Simulation summary

formula & symmetry & system & method & remark & result \\
\hline
[Co(C10H8N2)(H2O)4]²⁺ in aqueous solution & - & octahedral, quartet, ligand bound by 2 ring N; ligand, in any protonation state: 2,2′-bipyridine & ωB97M-V/SMD//B3LYP-D4 with no outer waters & - & Co charge in Knizia's intrinsic atomic orbital scheme 1.40 e; intrinsic atomic orbital charge on the 2,2′-bipyridine ligand 0.24 e; average IAO charge per water ligand 0.09 e; most positive IAO partial charge among the hydrogen atoms 0.434 e; unpaired spin population on the Co atom 2.78 \\
α-quartz SiO2(0001) with 9.7 geminal silanols per nm² and 6.3 per nm² of OH replaced by chlorine & - & recoil ejection of SiCl2 from the surface, entire SiCl2 fragment knocked perpendicularly away from the surface, initially held by 2 Si–O bonds with its Si atom 3.86 Å lower than the highest atom, lateral cell area 1.44 nm², 0 K & r2SCAN molecular dynamics & not checked against measurements; a weaker kick already tears the group apart; the threshold for a recoil of one of its atoms alone could be quite different & recoil energy threshold for removal of Si as SiO(ClH) 27.2 eV \\
interstitial hydrogen in amorphous indium tin zinc oxide (In:Sn:Zn = 1:1:1) & - & in charge state +1, bonded as H–O(Zn)(In)2 with O–Zn 2.09 Å and O–In 2.16, 2.27 Å, next O 1.81 Å from H & r²SCAN & a learned potential made the glass; this method's wavenumbers just missed their lab check & harmonic vibrational frequency of the O-H stretch 3328 1/cm; d_O-H 0.986 Å; Bader charge of H 0.60 e \\
reaction Al(N(CH3)2)2(acac)* → Al(N(CH3)2)2* + acac* on Al/Cu-terminated η2-CuAl(001) (axes b < c < a) & - & acac: acetylacetonate & r2SCAN+rVV10//rev-vdW-DF2 & the same calculation in rev-vdW-DF2 missed its lab check; no saddle, and the path may rise further & top of the proposed energy profile, referenced to the adsorbed reactant 1.42 eV; barrier along the proposed path, relative to the gas-phase reactant -1.96 eV \\
H2O2 + bare rutile SnO2(110) system & - & associative (non-dissociative) adsorption at 0.78 nm⁻² & r2SCAN+rVV10 & at best metastable, as a reacted form is lower in r2SCAN+rVV10 & q_ads (Bader, net) 0.04 e; adsorption-induced vacuum level shift -0.20 eV \\
Ge & Fd-3m & periodically ordered alloy containing 1 S_Ge per 16 Ge lattice sites, Ge15S (F-43m), uncharged cell, pure shear stress on (111) along [11-2], other stresses zero & r²SCAN & - & Cauchy shear stress at 1.4% shear strain 0.41 GPa; Cauchy shear stress at 3.5% shear strain 0.97 GPa; Cauchy shear stress at 7% shear strain 1.70 GPa; Cauchy shear stress at 10.5% shear strain 2.30 GPa; Cauchy shear stress at 14% shear strain 2.83 GPa; Cauchy shear stress at 17.5% shear strain 3.33 GPa \\
beta-Ga2O3 & C2/m & Be on Ga's site next to Cl on O's site, charge +2, on the O site with 3 Ga at 1.84 to 1.94 Å and the Ga site with 4 O at 1.84 to 1.87 Å, atom: Be with 3 O at 1.57 to 1.62 Å and 1 Cl at 2.31 Å, part of the defect & r²SCAN & the ground state's spin is unsure & net Bader charge on Be in the ground state 1.73 e \\
H12Si108 model of a-Si:H with 10% H & - & reaction Si-H + H2S → Si-SH + H2 of one molecule with one Si-H bond, one 1.5 Å target bond screened for a low TS, attacked Si coordinated by 1 H and 3 Si, leaving H coordinated by 1 Si & r2SCAN+rVV10 & this method missed its lab check on reaction energies; a learned potential made the glass; some cells of the glass have a lower form & reaction free energy ΔG (T = 25 °C, p = 1 bar for each gas, byproduct desorbed into the gas) -0.21 eV; reaction free energy ΔG (T = 400 °C, p = 1 bar for each gas, byproduct desorbed into the gas) -0.09 eV; reaction free energy ΔG (T = 900 °C, p = 1 bar for each gas, byproduct desorbed into the gas) 0.02 eV \\
InMe3 adsorbed on AlN(0001), with OH on three in four of the top Al atoms and H2O on the rest & - & associative (non-dissociative) adsorption at 1.00 nm⁻² & RPBE-D3//r2SCAN+rVV10 & not checked against measurements; the slab has an unscreened polarization field; the surface is metastable, as it has a lower form; a bond of the surface opens & E_ads (negative for stable adsorption) -0.72 eV \\
interstitial H in loosely packed, low-density amorphous InGaZnO4 (5.53 g/cm³) & - & 168-atom model no. 8 & DD-PBE0 + transition-state theory with r2SCAN prefactors & a learned potential made the glass; the activation energy is too high, to judge by measurements & log10 defect diffusivity (cm²/s), 100 °C, EF at conduction band minimum, trapping at q = -1 -22.3; log10 defect diffusivity (cm²/s), 200 °C, EF at conduction band minimum, trapping at q = -1 -17.8; log10 defect diffusivity (cm²/s), 300 °C, EF at conduction band minimum, trapping at q = -1 -14.8; log10 defect diffusivity (cm²/s), 400 °C, EF at conduction band minimum, trapping at q = -1 -12.7 \\
clean (110) surface of RuAl & - & etch step CH3Cl(g) → CH3 (on 1 Al and 2 Ru) + Cl (on 2 Ru) (CH3Cl breaking its C-Cl bond), simulation cell with a 1.00 nm² cross-section parallel to the surface & RPBE//r2SCAN+rVV10 & not checked against measurements; its electronic state is in doubt; r2SCAN+rVV10's magnetism here may be an artefact & adsorption energy before reaction (negative if bound) -0.08 eV; energy change from the separated reactants to the product -1.20 eV \\
heavily B-doped ZnO (P6₃mc) at a doping level of 5.9×10²⁰ cm⁻³ (1.39% of Zn replaced) & - & neutral dopants in a periodic supercell, undoped r2SCAN lattice parameters, without SOC & LAK on r2SCAN geometries & the same calculation in HSE06 missed its lab check & calculated bandgap shift of the undoped host with the same number of added electrons and a uniform compensating background -0.004 eV; shift of the absorption edge to higher energy in the dopant-free host with the same number of extra electrons in jellium 0.920 eV; optical effective mass for the same electron doping modelled by a uniform neutralising background instead of dopants 0.398 m_0; Drude plasma frequency of the pristine host with the same electron concentration and a uniform compensating background 1.43 eV \\
C-type Y2O3 & - & defect pair of a Ge atom occupying an Y lattice site and a Si atom occupying an Y lattice site, charge +1, spin 1/2, on the Y site with 6 O at a mean 2.28 Å and the Y site with 6 O at a mean 2.28 Å, about C1 symmetry, nucleus: Y with 6 O at 2.25 to 2.37 Å, 3.79 Å from the atom with the most spin & r2SCAN on HSE06 geometries & this charge is never the stable one & Voronoi atomic spin population ρ 0.007 electrons \\
HCOOH* → CHOH* + O* on Ru(0001) precovered with 2.9 PF3/nm² & - & 1.02 nm² of surface per periodic cell & r2SCAN+rVV10//rev-vdW-DF2 & the same calculation in rev-vdW-DF2 missed its lab check on clean surfaces' barriers & ETS − EIS, with the adsorbed reactant as initial state 0.77 eV; difference in gas-referenced transition-state energy between the covered and clean surfaces (covered − clean) 0.10 eV \\
bare bixbyite In2O3(111) & - & ligand transfer O* + TaF5 → O-TaF4* + F*, which hands F to a top In atom (originally bonded to 5 O), 1.78 nm² cell & ωB97M-V//r2SCAN+rVV10 & not checked against measurements & adsorption energy before reaction (negative if bound) -2.98 eV \\
threefold-coordinated Ga atom with one dangling bond and three N neighbours, near the interface between HfO2 and GaN(0001) & - & 0.7 Å into the GaN from interface 1, the Ga face, (0001), of GaN against HfO2, total charge 0, reaction: Ga-H + HF → Ga-F + H2 & RPBE & one path at one site in one model; not checked against measurements & initial-state energy relative to the isolated neutral passivated site and gas-phase HF 0.62 eV; TS energy vs. isolated neutral passivated site + HF(g) 1.25 eV; ΔE of the final state (reference: passivated site alone at q = 0 and free HF) 0.18 eV; ΔE(∞), reactants and products each at infinite separation -0.75 eV \\
monoclinic P21/c polymorph of ZrO2 doped with aluminum (12.5% of metal sites, each cation plane normal to the polar phase's b axis filled before the adjacent one is started) and compensated by oxygen vacancies (3.12% of oxygen sites) & - & no applied stress or strain, modeled with a Zr28Al4O62 cell & r²SCAN & not checked against measurements; the polar phase is strongly distorted; the monoclinic phase is strongly distorted & energy relative to the polar o-phase (Pca2_1) -48.7 meV per formula unit \\
HfSiO4 & I41/amd & Si on Hf's site next to a vacancy of Hf, charge -1, spin 1/2, about C1 symmetry, nucleus: O with 1 Si at 1.70 Å and 1 Hf at 2.36 Å, with the most spin & HSE & - & smallest-magnitude principal value of the ¹⁷O hyperfine tensor 87.8 MHz; intermediate-magnitude principal value of the ¹⁷O hyperfine tensor 91.0 MHz; ¹⁷O principal hyperfine coupling constant (largest in magnitude) -301 MHz; core contribution to the ¹⁷O Fermi contact term 110 MHz \\
zinc-blende InP & F-43m & Mg on In's site next to N on P's site, charge -1, atom: In with 1 N at 2.23 Å and 3 P at 2.59 to 2.60 Å, 2.2 Å from the defect & r2SCAN ΔSCF & such values missed their lab check, which had only other elements; one k-point can split like atoms by about 0.3 eV & binding-energy shift of the In 3d photoemission peak from its position in the defect-free material -0.13 eV; initial-state contribution to the In 3d core-level shift relative to the perfect crystal -0.23 eV; screening contribution to the In 3d binding-energy shift with respect to the pristine crystal 0.10 eV \\
anatase TiO2(001) surface hydroxylated with 4.7 singly coordinated (terminal) OH per nm² & - & reaction O-H* + SiMe3(NMe2) → O-SiMe3* + HNMe2 (first ligand exchange), cell cross-section 1.28 nm² parallel to the surface & rev-vdW-DF2//r2SCAN+rVV10 & r2SCAN+rVV10 missed its lab check on barriers; a barrierless path may exist; a higher saddle may lie on the way; a lower path may exist; the saddle covers only a later part of the step; the saddle covers only part of the step & barrier for the back reaction of the adsorbed products 0.93 eV \\
monoclinic ZrO2 & P21/c & defect pair of a C atom occupying an O lattice site and a C atom occupying an O lattice site, net charge +1, oxygen site of coordination number 3, defect symmetry C1 & HSE06 at r2SCAN's lattice & - & length of the defect's C-C bond 1.290 Å \\
a-GaZnO (Ga:Zn = 5:1) & - & O atom (neighbours Ga at 1.87 Å (which has 5 O), Ga at 1.95 Å (6 O), Ga at 1.98 Å (5 O), Ga at 2.34 Å (4 O); 3.74 Å from the defect) at an O vacancy (charge 0; the missing O was bonded to 3 Ga; nearest metals Ga at 1.5 Å, Ga at 1.6 Å, Ga at 2.2 Å, Ga at 3.1 Å and Zn at 3.5 Å), spectral broadening 1 eV, measured ZnO peak used as the energy calibration standard & LAK with a full core hole on r2SCAN geometries & such values missed their lab check; a learned potential made the glass & leading-edge position of the O K-edge XAS at σ_abs = 0.25 Mb 532.78 eV; E_centroid (O K-edge XAS, 528–548 eV) 539.16 eV; O K-edge XANES peak energy (peak 1 of 3) 534.7 eV; photon energy of O K-edge absorption peak 2 of 3 539.5 eV; O K-edge XANES peak position (peak 3 of 3) 545.8 eV \\
SiH3N(CH3)2* dissociation to SiH2N(CH3)2* + H* on the (10-12) face of Si-terminated TaSi2 carrying 7.9 CH3 per nm² & - & 1.53 nm² of surface per periodic cell & rev-vdW-DF2 & this method missed its lab check on clean surfaces' barriers; the surface itself rearranges; an adsorbed state may be short-lived; it may split as it lands; the layer has a lower arrangement that the search missed & ETS − EIS, with the adsorbed reactant as initial state 0.83 eV \\
4H-SiC & - & defect pair of a Cl atom occupying a C lattice site and a Ti atom occupying a Si lattice site, 4H polytype, charge 0, spin 1/2, on the quasi-cubic site of C and the quasi-cubic site of Si, about Cs symmetry, nucleus: Ti with 4 C at 1.96 to 2.39 Å, 1 Cl at 2.41 Å and 1 Si at 2.64 Å, part of the defect and with the most spin & r2SCAN on HSE06 geometries & the ground state is unsure & Voronoi atomic spin population ρ 0.700 electrons \\
excess hydrogen atom in a-Ti42C17N41 & - & averaged over structural models, excluding tunneling & r2SCAN + harmonic transition-state theory & not checked against measurements; for H in metallic glasses such barriers are mostly above the measured ones; a learned potential made the glass; may be off by several orders of magnitude & decadic logarithm of the 25 °C diffusion constant in m²/s -33.1; decadic logarithm of the 100 °C diffusion constant in m²/s -27.7; decadic logarithm of the 400 °C diffusion constant in m²/s -18.1 \\
germanium dangling bond with two Si back-bonds and one Ge back-bond near the SiO2/Si0.5Ge0.5(001) interface, Si0.5Ge0.5 relaxed & - & 0.5 Å into the Si0.5Ge0.5 from interface 2, total charge 0, reaction: Ge-H + NH3 → Ge-NH2 + H2 & RPBE & one path at one site in one model; an end point may not be fully relaxed; the path dips below its start; not checked against measurements & initial-state energy relative to the isolated neutral passivated site and gas-phase NH3 0.69 eV \\
reaction MoH2Cp2* → MoH2(Cp)* + (Cp)* on Mo(110) precovered with 1.1 (Cp) per nm² & - & 1.75 nm² of surface per periodic cell & rev-vdW-DF2 & this method missed its lab check on clean surfaces' barriers; an adsorbate's ring lies on the surface, and has nearly left its metal; it may split as it lands & ETS − EIS, with the adsorbed reactant as initial state 0.20 eV \\
hydroxylated monoclinic HfO2 (-111) facet with 2.3 terminal OH and 2.3 μ-OH groups per nm² & - & O atom (in C11H19O2; bonded to C, and to Hf of the surface; accepting an H bond from O; one of 2 alike) of reacted 2,2,6,6-tetramethyl-3,5-heptanedione (enol) (split into C11H19O2 (on Hf) and H (on O)), at a coverage of 0.57/nm² & PBEsol ΔSCF on r2SCAN+rVV10 geometries & its lab check passed, but had no case like this; other products may be lower & O 1s binding energy (referenced to the vacuum level of the adsorbate-free surface, calibrated to one measured line) 536.72 eV; XPS chemical shift of O 1s from the substrate component 1.37 eV \\
reactant adduct of the vapor-phase abstraction step Ga(CH3)3 + NH2 → Ga(CH2)(CH3)2 + NH3 & - & doublet state & ωB97M-V//ωB97X-D3(BJ) & not checked against measurements & H − H(separated reactants) at 298 K -86.7 kJ mol⁻¹ \\
bilayer of ZrSSe (S-Zr-Se from the bottom) in AbC CbA stacking & - & site letters run upward through the stack, cations lowercase and anions uppercase & HSE06-D3(BJ) on r2SCAN+rVV10 geometries & not checked against measurements & electrostatic potential difference (vacuum above minus vacuum below) -131.3 mV \\
α-Al2O3 & R-3c & S on O's site next to a vacancy of O, in the lowest form on its migration path & GGA-PBEsol & a rival form or path lies close; not checked against measurements & P_min (q = 0), lowest principal value of the elastic dipole tensor Pij (P > 0 for expansion) 12.9 eV; intermediate eigenvalue of the elastic dipole tensor in charge state 0 (positive for lattice expansion) 16.5 eV; largest eigenvalue of the defect force-dipole tensor at charge 0 (positive when the defect expands the lattice) 25.9 eV \\
amorphous mixed oxide of indium, gallium and zinc in the atomic proportions 1:3:2 & - & Zn atom (bonded to 4 O; 2.79 Å from the defect) at interstitial H (charge -1; as H on metal; nearest metals Ga at 1.8 Å, Zn at 1.8 Å, Zn at 2.8 Å, In at 2.9 Å and Ga at 3.1 Å) & r²SCAN & not checked against measurements; a learned potential made the glass; usually not the lowest form at this charge; without the cell's charged background, about 0.2 eV higher per unit of positive charge; with the core hole its sign may differ & initial-state ΔBE(Zn 1s) vs. the Zn mean in the defect-free film -0.20 eV; change in the atom's initial-state Zn 1s binding energy on introducing the defect -0.10 eV \\